Formula  Space group  Case  Theory  Remark  Result
Zn$_3$ScGaO$_6$  R3m, no. 160  evaluated at temperature T = 600 K  DFT (r2SCAN)  -  phonon thermal conductivity along the a axis 10 W/(m K); lattice thermal conductivity κ$_l$ in the b direction 10 W/(m K); lattice thermal conductivity along [001] 4.9 W/(m K)
ZrNi$_4$P$_2$  P4$_2$/mnm, no. 136  -  DFT (r2SCAN)  -  computed energy gap 0.0 eV
ZrTiSnO$_6$  P4$_2$nm, no. 102  -  DFT (r2SCAN)  signs depend on the cell's orientation  r$_{33}$^el -0.18 pm/V; r$_{13}$^el -0.49 pm/V; r$_{51}$^el -0.43 pm/V
CdInSbS  R3m, no. 160  -  r2SCAN + SOC  The undoped crystal's own electrons and holes change the coefficient by 10 μV/K or more up to 10¹⁹ per cm³ at 300 K, up to 10¹⁹ at 600 K and up to 10²⁰ at 900 K, and the second set's often at heavier doping and lower temperature too. Those values hang on the gap, and on giving electrons and holes the same relaxation time. r2SCAN usually makes a gap too narrow. HSE06 gives these bands a gap of 0.04 eV  intrinsic electron or hole concentration at 300 K 4.2e+18 cm⁻³; intrinsic electron or hole concentration at 600 K 1.3e+19 cm⁻³; intrinsic electron or hole concentration at 900 K 2.5e+19 cm⁻³
BaPtRuO6  P312  -  DFT (r2SCAN)  -  electronic density of states N(E$_F$) with SO coupling 0.40 per eV per atom
NbO$_2$  C2, no. 5  evaluated at temperature T = 300 K  DFT (r2SCAN)  -  frequency ω at which the normalized cumulative κ$_L$ reaches 50% 63 1/cm; frequency ω at which the normalized cumulative κ$_L$ reaches 90% 213 1/cm
CaPdPt$_2$O$_6$  Cmmm, no. 65  evaluated at temperature T = 300 K  DFT (r2SCAN)  -  median free path of the heat carriers 170 nm; median v$_g$ of heat-carrying phonons 3.1 km s⁻¹; median relaxation time τ of the heat carriers 44 ps
HgCd$_4$S$_5$  R3m, no. 160  evaluated at temperature T = 300 K  r2SCAN+rVV10  -  lattice thermal conductivity κ$_L$ 1.9 W/(m K); isotopically pure lattice thermal conductivity 1.9 W/(m K); lattice thermal conductivity including grain-boundary scattering (100 nm grains) 1.6 W/(m K); phonon thermal diffusivity 1.2 mm²/s; C$_V$ 1.53 MJ/(m³ K); mode-heat-capacity-weighted average anharmonic linewidth as a percentage of frequency 3.5
Y$_2$O$_2$(CN$_2$)  P6$_3$/mmc, no. 194  -  hybrid DFT (HSE06)  -  high-frequency relative permittivity 3.64; refr. index 1.91; refractive index anisotropy (Δn) 0.284; reflectivity below the band gap 0.097; optical polarizability 10.9 Å³ per formula unit
corundum-type Co$_4$Nb$_2$O$_9$  -  -  hybrid DFT (HSE06)  -  high-frequency relative permittivity 4.83; refr. index 2.20; refractive index anisotropy (Δn) 0.089; reflectivity below the band gap 0.140; optical polarizability 21.9 Å³ per formula unit
Mg$_2$ZnTeO$_6$  R3, no. 146  evaluated at temperature T = 300 K  DFT (r2SCAN)  -  median free path of the heat carriers 55 nm; median v$_g$ of heat-carrying phonons 3.7 km s⁻¹; median relaxation time τ of the heat carriers 13 ps
ZnCrTi(PO$_4$)$_3$  R3c, no. 161  -  r2SCAN+U and HSE06  -  elastic constant C$_{11}$ 261 GPa; elastic constant C$_{12}$ 120 GPa; elastic constant C$_{13}$ 96.3 GPa; elastic constant C$_{33}$ 220 GPa; elastic constant C$_{44}$ 53.2 GPa; elastic constant C$_{14}$ -4.3 GPa